| Compound | Case | Functional | Remark | Average initial-state O 1s core-level shift relative to the mean binding energy inside the amorphous SiO₂ on the top surface of the channel [eV] | Minimum initial-state ΔBE(O 1s) vs. the interior average of the amorphous SiO₂ on top of the channel [eV] | Maximum initial-state (IS) O 1s core-level binding-energy shift, with zero at the mean line inside the a-SiO₂ film on the top surface of the channel [eV] |
|---|---|---|---|---|---|---|
| Hf₀.₅Zr₀.₅O₂/SiO₂ on a (001)-oriented silicon substrate | model's 19 O atoms bonded to two Hf and one Zr in the amorphous Hf0.5Zr0.5O2 in a stack | PBEsol on HSE06 geometries | atoms' shifts narrowly missed their lab check; one small model of the interface; includes this model's interface dipole | -0.11 | -0.45 | 0.37 |